| crystal | space group | functional | calculated widest gap near the Fermi level [eV] | calculated gap between filled and empty levels [eV] |
|---|---|---|---|---|
| AgBiSBr2 | Cmcm | HSE06+D3(BJ) | 1.340 | 1.340 |